formula; system; method; remark; calculated band gap change of the undoped host at the same hole concentration in a jellium background [eV]
2H-WSe2 (P63/mmc) with P on 2.08% of the Se sites (6.7×10²⁰ cm⁻³); bulk layered crystal, periodic array of neutral dopants, at the undoped r2SCAN+rVV10 lattice, no spin-orbit coupling; LAK on r2SCAN+rVV10 geometries; the same calculation in HSE06 missed its lab check; 0.001